Sn on In's site with added H near the interface of amorphous Al2O3 on amorphous In3GaZn2O8, 0.0 Å into the amorphous Al2O3 from interface 1
functional: DFT-HSE06
remark: one site in one model; one charge is only metastable; this method missed its lab check
transition level above valence band of amorphous In3GaZn2O8 (+2/+1): 3.50 eV

interstitial-type O defect near the boundary of non-crystalline HfO2 on non-crystalline In3GaZn2O8, 0.4 Å into the amorphous In3GaZn2O8 from interface 1, bonded to 1 Hf + 1 O + 2 Zn at charge 0, bonded to 2 In + 2 Zn at charge -2
functional: HISS
remark: one site in one model; a metastable level in HSE06; the glass itself may hold the carrier; not converged with the cell's size; the same calculation in HSE06 missed its lab check
transition level above valence band of amorphous In3GaZn2O8 (0/-1): 2.53 eV